Simulation summary

Q: What does r2SCAN+rVV10 give for tetragonal Sc2 Y1 Zn1 in P4/mmm, no. 123?
A: The density of states within about 0.4 eV of the Fermi energy is 1.149 states/eV per atom.